r2SCAN+rVV10 gives Na2PdBr6 (P-31m) a magnetic moment of 0.0 μB/atom.
DFT-r2SCAN predicts that Nb2TcB2 (P4/mbm) has a magnetic moment of 0.0 μB/atom.
DFT-r2SCAN predicts that Mg17Ba2 (R-3m) has a magnetic moment of 0.0 μB/atom.
DFT-r2SCAN gives PbPt2Y2 (P4/mbm) a magnetic moment of 0.0 μB/atom.
r2SCAN+rVV10 gives Cd2MgP2 (P-3m1) a magnetic moment of 0.0 μB/atom.
r2SCAN+D4 predicts that MoSeS (P-6m2) has a magnetic moment of 0.0 μB/atom.
r2SCAN+rVV10 predicts that CdGe2S4 (I-4) has a magnetic moment of 0.0 μB/atom.
DFT (LDA) gives PbHgSr (P6_3mc) a magnetic moment of 0.0 μB/atom.